DFT results

An O atom (bonded to 2 Ga and 1 Zn at 1.84 to 2.14 Å) in a-InGaZnO (In:Ga:Zn = 2:3:1) (defect-free, quenched sample 4) was studied in r2SCAN with semicore states (remark: such values missed their lab check; a learned potential made the glass), where its C_Q(¹⁷O) equals 3.78 MHz.
Within r²SCAN, an O atom (bonded to 2 In and 1 Ga; 3.60 Å from the defect) at interstitial H (charge -1; as a hydroxyl; nearest metals In at 2.4 Å, Ga at 2.5 Å, Ga at 2.7 Å, In at 2.8 Å and In at 2.8 Å) in a-InGaZnO (In:Ga:Zn = 1:4:1) (remark: such values missed their lab check; a learned potential made the glass; metals trap two of the electrons, and in HSE06 such forms are almost never as stable as charge +1; includes a lasting rearrangement of the glass) is found to have a C_Q(¹⁷O) of 6.82 MHz and an asymmetry parameter η of the electric field gradient tensor of 0.28.
Within LAK on r2SCAN geometries, an O atom (bonded to 1 In and 2 Ga; 2.14 Å from the defect) at interstitial H (charge -1; as a hydroxyl; nearest metals Ga at 2.2 Å, Ga at 2.3 Å, Ga at 2.3 Å, Ga at 2.6 Å and Ga at 2.7 Å) in non-crystalline In-Ga oxide of metal composition In:Ga = 1:5 (remark: such values missed their lab check; a learned potential made the glass; metals trap two of the electrons, and in HSE06 such forms are almost never as stable as charge +1; includes a lasting rearrangement of the glass) is found to have a C_Q(¹⁷O) of 5.94 MHz.
Within LAK on r2SCAN geometries, an O atom (bonded to 4 In; 3.20 Å from the defect) at interstitial H (charge +1; as a hydroxyl; nearest metals Ga at 2.6 Å, In at 2.7 Å, In at 2.8 Å, In at 2.8 Å and Ga at 3.1 Å) in non-crystalline In-Ga oxide of metal composition In:Ga = 2:1 (remark: such values missed their lab check; a learned potential made the glass; the sign means little, as η is near 1) is found to have a C_Q(¹⁷O) of 2.35 MHz.
An O atom (bonded to 3 In and 1 Ga at 1.79 to 2.59 Å) in amorphous In-Ga-Zn oxide (In:Ga:Zn = 3:2:1) (defect-free, quenched sample 4) was studied in r2SCAN with semicore states (remark: such values missed their lab check; a learned potential made the glass), where its C_Q(¹⁷O) equals -3.17 MHz.
Within r²SCAN, an O atom (bonded to 1 Ga and 2 Zn; to 1 Ga and 3 Zn without the defect; 3.19 Å from the defect) at interstitial H (charge -1; as a hydroxyl; nearest metals Ga at 2.4 Å, Zn at 2.5 Å, Zn at 3.1 Å, Ga at 3.1 Å and Zn at 3.2 Å) in non-crystalline Ga-Zn oxide of metal composition Ga:Zn = 2:1 (remark: such values missed their lab check; a learned potential made the glass; it may ionize in a larger cell; metals trap two of the electrons) is found to have a C_Q(¹⁷O) of 4.91 MHz and an asymmetry parameter η of the electric field gradient tensor of 0.53.
An O atom (bonded to 3 Ga and 1 Zn; 3.02 Å from the defect) at interstitial H (charge -1; as a hydroxyl; nearest metals Ga at 2.4 Å, Zn at 2.5 Å, Zn at 2.5 Å, Ga at 2.6 Å and Ga at 2.7 Å) in non-crystalline Ga-Zn oxide of metal composition Ga:Zn = 5:1 was studied in HSE06 on r2SCAN geometries (remark: such values missed their lab check; a learned potential made the glass; metals trap two of the electrons; includes a lasting rearrangement of the glass), where its C_Q(¹⁷O) equals -3.22 MHz.